Q: What does r2SCAN give for Ru on Si's site in 3C-SiC in F-43m (net spin 1 μB at charge +1 and 0 μB at charge 0) (remark: such values missed their lab check)?
A: The luminescence band width at 0 K for capture of an electron by the defect with charge +1 is 0.33 eV.

Q: What does HSE06 give for the Cu_Al defect in sapphire (Al2O3) (total magnetic moment 2 μB for q = 0 and 1 μB for q = -1) (remark: such values missed their lab check)?
A: The luminescence band width at 0 K for capture of an electron by the defect with charge 0 is 0.71 eV and the spectral width of the emission at T = 0 K (h⁺ capture, initial q = -1) is 0.66 eV.